## 4H-SiC in #186, substitutional Y on the Si site, k configuration on the Si sublattice, M(q = 0) = 1 μ_B, M(q = -1) = 0 μ_B
DD-r2SCAN results
transition level above valence band (0/-1): 0.96 eV
transition level below conduction band (0/-1): 2.54 eV

## cubic ordered Ga0.25Al0.75P in #215, substitutional Te on the P site, alloy with an ordered atomic arrangement
HSE06 + a hydrogenic model with r2SCAN's band mass results
remark: this method missed its lab check
transition level above valence band (+1/0): 2.16 eV
transition level below conduction band (+1/0): 0.15 eV